Computed values

Formula  Symmetry  Theory  Directionally averaged hole effective mass (harmonic mean) [m_0]
orthorhombic Rb2KCsBr4F4  Amm2, #38  GAM  2.398